Computed values

Formula	Symmetry	Case	measured	Theory	Remark	Result
rhombohedral SnGe₉Si₆	R3m	neutral missing Ge atom (site 8 of 9), pure-element reservoirs, 48-atom supercell	-	HSE06	doubtful: it includes the strain energy of another functional's geometry	defect formation energy 3.16 eV
hexagonal Gd2O3	P-3m1	(0001) surface, 17.5 Å film	-	r2SCAN	-	net moment 2.80 μB/atom
rhombohedral Ti₃CoS₆	R-3	neutral missing Ti atom (site 1 of 2), cell size N_atoms = 30	-	LDA	doubtful	spin polarisation near the Fermi level -3.04 %
Bi2In3SbTe9	-	sheet	-	HISS	-	theoretical widest gap near the Fermi level 0.751 eV; theoretical gap between filled and empty levels 0.751 eV
hexagonal Ta₄AuSiC₂	P-6m2	(11-20) surface plane, film thickness 4.8 Å	-	HSE06	-	theoretical band gap 0.00 eV
monoclinic Tl₂PdHgCl₆	C2/m	(010) surface plane, film thickness 10.2 Å	-	HSE12s	-	theoretical smallest direct gap 3.187 eV
orthorhombic Ba₂PtSi	Amm2	Ge replacing Si, substitution level 1/8	-	mBEEF	-	density of states within about 0.4 eV of the Fermi level 0.551 states/eV per atom
monoclinic Pb₂CdSnTe₄	P2/m	-	-	SG4	-	shear modulus (Hill average) 21.58 GPa; Young's modulus (Hill average) 56.41 GPa; Poisson's ratio (Hill average) 0.307
Ag₂RuBr₆	-	neutral missing Ag atom in a sheet, cell size N_atoms = 36	-	HSE12s	doubtful	ionization energy 6.98 eV
cubic Rb₃CrH₆	Fm-3m	-	-	PBEsol	-	shear modulus (Hill average) 13.59 GPa; Young's modulus (Hill average) 34.05 GPa; elastic constant C11 50.73 GPa; elastic constant C12 8.98 GPa; elastic constant C44 10.13 GPa; largest spin moment on one atom 2.233 μB
MgHgZnTe3	Cm	(010) surface, 6.7 Å film	-	HSE06	-	surface energy 0.26 J/m2
rhombohedral HfNb₂Cr₂N₅	R3m	Fe replacing Cr (site 1 of 2), substitution level 1/8	-	r2SCAN	doubtful: the cells may differ in a second way, such as a distortion that only some of them made, so their differences needn't come from the stated change	density of states within about 0.4 eV of the Fermi level 0.329 states/eV per atom; spin polarisation near the Fermi level -1.93 %; net spin moment of the cell 21.54 μB
Au₄AgSn	-	thin (010)-oriented layer, thickness t ≈ 13 Å (ordered-cell indices), Co substitution at the outermost Au sites	-	PBEsol	-	net moment 0.31 μB/atom
Ti₂GaC MAX phase	P6₃/mmc	(11-20) surface plane, film thickness 7.6 Å	-	HSE06	-	density of states within about 0.2 eV of the Fermi level 0.490 states/eV per atom
BaSr4Ca8	C2/m	(110) surface, 15.5 Å film	-	HISS	doubtful: it includes the strain energy of another functional's geometry	surface energy 0.47 J/m2
MoN	P3m1	B substituting for N, 1 in 18	-	r²SCAN+D3(BJ)	-	density of states within about 0.4 eV of the Fermi level 0.500 states/eV per atom
Hf₂TaSSe₅	-	neutral missing Hf atom (next to 2 S and 4 Se) in a sheet, cell size N_atoms = 27	-	PBEsol	-	work function 5.61 eV
monoclinic NbMo₄CuAl₂	Pm	-	-	r2SCAN	-	volume 15.3 Å³/atom
Hf4GaGeC2	P-6m2	-	-	PBEsol	-	density of states within about 0.2 eV of the Fermi level 0.326 states/eV per atom; shear modulus (Hill average) 108.7 GPa; Young's modulus (Hill average) 265.3 GPa; elastic constant C11 302.3 GPa; elastic constant C12 80.45 GPa; elastic constant C13 94.26 GPa
tetragonal Rh₂In₂Sn	P4/mbm	(100) surface plane, film thickness 7.1 Å	-	r2SCAN	-	surface energy 1.23 J/m2
orthorhombic AgCu₉	Pmmm	(110) surface plane, film thickness 8.3 Å	-	r2SCAN	-	mean distance to the nearest neighbour 2.508 Å; distance between the film's outermost nuclei 6.742 Å; shortest distance between two atoms 2.484 Å
hexagonal RhZn₂Ga	P6₃/mmc	(0001) surface plane, film thickness 7.9 Å	-	r2SCAN	-	work function 4.27 eV
orthorhombic Ti₂NbFe	Cmmm	-	-	PBEsol+DMFT	-	largest lasting moment of a d shell in the paramagnet 0.207 μB; largest instantaneous moment of a d shell 1.752 μB; mass enhancement of the quasiparticles 1.219
La3BiO6	R-3	P substituting for O (site 2 of 2), 1 in 24	-	HSE06	-	theoretical widest gap near the Fermi level 2.284 eV; theoretical gap between filled and empty levels 1.422 eV; net spin moment of the cell 1 μB; largest spin moment on one atom 0.543 μB
rhombohedral CdZn₆S₇	R3m	Se replacing S (site 4 of 7), substitution level 1/21	-	r2SCAN	-	substitution energy 0.33 eV
monoclinic NbOBrI₂	C2	neutral missing I atom (site 1 of 2), cell size N_atoms = 30	-	HSE06+D3(BJ)	doubtful	theoretical widest gap near the Fermi level 1.036 eV
monoclinic Ca₃Al₂Si₂	C2/m	-	-	r2SCAN	-	lattice constant a 6.109 Å; lattice constant b 18.46 Å; lattice constant c 4.082 Å
SnGe5Si2	I-4	Sb substituting for Sn, 1 in 5	-	r2SCAN	-	lattice constant a 5.743 Å; lattice constant c 11.41 Å; mean distance from the doped site to its 4 nearest neighbours 2.659 Å; change in volume per atom 0.759 %
hexagonal TiCu₂Al	P6₃/mmc	(10-10) surface plane, film thickness 7.1 Å	-	LDA	-	density of states within about 0.2 eV of the Fermi level 0.831 states/eV per atom
cubic BaSnO3	Pm-3m	Lu substituting for Ba, 1 in 8	undoped BaSnO3 (perovskite, Pm-3m): band gap = 3.1 eV	r2SCAN	-	theoretical widest gap near the Fermi level 1.558 eV; theoretical gap between filled and empty levels 0.000 eV
rhombohedral Ag₃Cu	R-3m	-	-	PET-OMat-S (machine-learned potential)	-	elastic constant C44 21.87 GPa; Poisson's ratio (Hill average) 0.382; longitudinal speed of sound in a polycrystal 3.611 km/s; transverse speed of sound in a polycrystal 1.579 km/s; elastic Debye temperature 208.8 K
monoclinic VMoSb₄	Cm	W replacing Mo, substitution level 1/6	-	r2SCAN	-	substitution energy 0.73 eV